Formula  Space group  System  Method  Computed energy gap [eV]
(1 0 0)-oriented TaNi4Ga surface  C2/m  6.4 Å thin film  HISS  0.00
Au6Ag5Sn  -  slab cut parallel to the (010) plane, thickness ≈ 9 Å, indexed as {11-20} in the underlying hexagonal cell, Pd substituted for the outermost Ag  LDA  0.00